Computed values

| crystal | symmetry | method | result |
|---|---|---|---|
| Ba2GePt6Sn | C2/m | r2SCAN meta-GGA | unscreened plasma energy of free electrons 3.32 eV; least unscreened plasma energy over polarisations 2.80 eV; lowest plasmon 11.46 eV; sunlight absorbed by an opaque piece 45 %; daylight through a 10 nm film 24 %; width of hyperbolic range 0.00 eV |
| Au4BiSn3Sr2 | P-4m2 | r2SCAN meta-GGA | unscreened plasma energy of free electrons 4.33 eV; least unscreened plasma energy over polarisations 3.61 eV; lowest plasmon 11.59 eV; plasmonic quality −ε1/ε2 at 633 nm 0.34; sunlight absorbed by an opaque piece 38 %; daylight through a 10 nm film 33 % |
| Rh4Sn13Sr3 | Pm-3n | r2SCAN meta-GGA | unscreened plasma energy of free electrons 2.39 eV; lowest plasmon 13.92 eV; sunlight absorbed by an opaque piece 41 %; daylight through a 10 nm film 19 %; mean interband ε2 from 800 to 2500 nm 41 |
| CuGaGeHf | P4/nmm | r2SCAN meta-GGA | unscreened plasma energy of free electrons 5.62 eV; least unscreened plasma energy over polarisations 5.26 eV; lowest plasmon 17.33 eV; plasmonic quality −ε1/ε2 at 633 nm 0.27; sunlight absorbed by an opaque piece 39 %; daylight through a 10 nm film 34 % |
| delta′-Al3Li | - | r2SCAN meta-GGA | unscreened plasma energy of free electrons 8.83 eV; lowest plasmon 14.78 eV; plasmonic quality −ε1/ε2 at 633 nm 0.61; sunlight absorbed by an opaque piece 21 %; daylight through a 10 nm film 9 %; mean interband ε2 from 800 to 2500 nm 40 |
| Ge2PtRh | Pmc21 | r2SCAN meta-GGA | unscreened plasma energy of free electrons 3.85 eV; least unscreened plasma energy over polarisations 2.77 eV; lowest plasmon 19.32 eV; sunlight absorbed by an opaque piece 50 %; daylight through a 10 nm film 20 %; width of hyperbolic range 0.15 eV |
| kojonenite (Pd7SnTe2) | - | r2SCAN meta-GGA | unscreened plasma energy of free electrons 4.34 eV; least unscreened plasma energy over polarisations 3.70 eV; lowest plasmon 15.01 eV; plasmonic quality −ε1/ε2 at 633 nm 0.67; sunlight absorbed by an opaque piece 38 %; daylight through a 10 nm film 40 % |
| MgRh2Si | P4/mmm | r2SCAN meta-GGA | unscreened plasma energy of free electrons 4.91 eV; least unscreened plasma energy over polarisations 4.75 eV; lowest plasmon 19.12 eV; plasmonic quality −ε1/ε2 at 633 nm 0.01; sunlight absorbed by an opaque piece 45 %; daylight through a 10 nm film 29 % |